Computed values

r2SCAN run on Mg₅Ag₆Al (Immm) finished: formation energy = -0.20 eV atom⁻¹
r2SCAN+U run on LiMoO₂ (R3̄m) finished: formation energy = -2.06 eV atom⁻¹
r2SCAN run on LaScCu₂Sn₂ (P3̄m1) finished: average volume per atom = 21.9 Å3/atom
r2SCAN run on PdAu₂Sn₃ (R3̄c) finished: number of 5p electrons per tin atom in filled states = 2.6, Sn 5p-band center vs. E_F (occupied states) = -3.38 eV